DFT results

compound	space group	method	remark	bulk modulus [GPa]
Zn<sub>5</sub>Hg<sub>2</sub>S<sub>6</sub>Se	Cm	PBEsol	-	70
Zn<sub>4</sub>CdO<sub>5</sub>	I-4	PBEsol	-	136
InBiF<sub>6</sub>	R-3	PET-MAD-S 1.6 (machine-learned potential)	doubtful: it relaxed to a cell whose proportions differ from the given one's by over 8%	17
V<sub>2</sub>TaN<sub>3</sub>	R32	HSE06	-	371
GaAl<sub>2</sub>Ir<sub>6</sub>Ca<sub>6</sub>	Immm	PET-OMat-S (machine-learned potential)	-	91
Zn<sub>2</sub>PtCo	Fm-3m	PBEsol	-	195
TaYN<sub>2</sub>O	Pmc2<sub>1</sub>	PBEsol	-	217
La4SiAs2Se	P2/m	PET-OMat-S (machine-learned potential)	-	62
Ru<sub>2</sub>ZrSi<sub>2</sub>	I4/mmm	r²SCAN	-	202
NbVC	Pnma	SevenNet-l3i5 (machine-learned potential)	-	192
Y<sub>2</sub>Ge<sub>3</sub>	Immm	PBEsol	-	82
FrNbF6	R-3	PET-MAD-S 1.6 (machine-learned potential)	-	16
Mg2Rh3Si	Cmmm	PET-OMAD-S (machine-learned potential)	-	152
Co4PdNi	P3m1	PBEsol	-	231
Cu<sub>2</sub>MgBa	R-3m	PBEsol	-	40
AgSnAsTe3	P21/m	PBEsol	-	38
AgTaHf<sub>2</sub>	Ama2	PET-OMAD-S (machine-learned potential)	-	131
CdMgLi<sub>2</sub>As<sub>2</sub>	P-4m2	PBEsol	-	51
MoRbTeO<sub>6</sub>	P312	PBEsol	-	48
RbSe	P-62m	PBEsol	-	15
Cu<sub>16</sub>Ta<sub>4</sub>CdMg<sub>3</sub>	P-43m	PET-OMAD-S (machine-learned potential)	-	140
LaY3Ni4O10	Pm	PBEsol	-	163
Ga<sub>4</sub>PtIr<sub>3</sub>	P4/mmm	PBEsol	-	228
FeSc<sub>5</sub>	P-1	r²SCAN	-	64